Calculated properties

Ta at an interstitial site (Ta_i) in monoclinic HfO2 (total spin moment of 1 μB in the +2 charge state and 0 μB in the +1 charge state) was studied in r²SCAN (remark: the host also self-traps holes; such values missed their lab check), where its free-to-bound emission linewidth at 0 K (hole capture in charge state +1) equals 0.44 eV.
Within r2SCAN+rVV10//rev-vdW-DF2, *NH3 → *NH2 + *H on the Ni/Si-terminated NiSi(111) facet (remark: the same calculation in rev-vdW-DF2 missed its lab check) is found to have a barrier height from the adsorbed reactant to the transition state of 0.78 eV and an energy of the activated complex relative to the reactant in the gas phase of -0.61 eV.